compound, space group, method, result
ZrIn₂Sb, "P4mm, tetragonal", r2SCAN meta-GGA, unscreened Drude plasma energy 4.46 eV; lowest of the three principal unscreened plasma energies 4.29 eV; energy of the lowest-lying plasmon 13.82 eV; plasmonic quality factor −ε1/ε2 at 633 nm 0.20; solar absorptance αs (opaque) 36 %; luminous transmittance of a 10 nm thick film 18 %
La₂Co₂SnGeC, "Cm, monoclinic", r2SCAN meta-GGA, unscreened Drude plasma energy 3.09 eV; lowest of the three principal unscreened plasma energies 2.67 eV; energy of the lowest-lying plasmon 13.94 eV; solar absorptance αs (opaque) 50 %; luminous transmittance of a 10 nm thick film 30 %; width of the energy range where the principal components of Re ε differ in sign 0.00 eV
LaMn₂Al₉, "P6/mmm, hexagonal", r2SCAN meta-GGA, unscreened Drude plasma energy 2.54 eV; lowest of the three principal unscreened plasma energies 2.09 eV; energy of the lowest-lying plasmon 14.99 eV; solar absorptance αs (opaque) 43 %; luminous transmittance of a 10 nm thick film 19 %; width of the energy range where the principal components of Re ε differ in sign 0.00 eV
Bi2Cu2ScO4S2, I4/mmm, r²SCAN+rVV10, unscreened Drude plasma energy 1.76 eV; lowest of the three principal unscreened plasma energies 0.49 eV; energy of the lowest-lying plasmon 1.00 eV; transparency bandwidth above the plasmon resonance 0.49 eV; solar absorptance αs (opaque) 74 %; luminous transmittance of a 10 nm thick film 70 %
Pd₇InSb₂P₂, "I4/mmm, tetragonal", r2SCAN meta-GGA, unscreened Drude plasma energy 4.40 eV; lowest of the three principal unscreened plasma energies 2.44 eV; energy of the lowest-lying plasmon 14.18 eV; plasmonic quality factor −ε1/ε2 at 633 nm 0.59; solar absorptance αs (opaque) 33 %; luminous transmittance of a 10 nm thick film 21 %
Sr₂PdPt₄Ge₃, "P-4m2, tetragonal", r2SCAN meta-GGA, unscreened Drude plasma energy 4.30 eV; lowest of the three principal unscreened plasma energies 3.16 eV; energy of the lowest-lying plasmon 13.98 eV; plasmonic quality factor −ε1/ε2 at 633 nm 0.27; solar absorptance αs (opaque) 40 %; luminous transmittance of a 10 nm thick film 33 %
BaAuAl, P213, r2SCAN meta-GGA, unscreened Drude plasma energy 1.92 eV; energy of the lowest-lying plasmon 9.36 eV; plasmonic quality factor −ε1/ε2 at 633 nm 0.10; solar absorptance αs (opaque) 45 %; luminous transmittance of a 10 nm thick film 27 %; average imaginary part of the interband relative permittivity (800–2500 nm) 29
CoNi₆Rh, "P4/mmm, tetragonal", r2SCAN meta-GGA, unscreened Drude plasma energy 6.12 eV; lowest of the three principal unscreened plasma energies 6.07 eV; plasmonic quality factor −ε1/ε2 at 633 nm 0.53; solar absorptance αs (opaque) 27 %; luminous transmittance of a 10 nm thick film 17 %; width of the energy range where the principal components of Re ε differ in sign 0.00 eV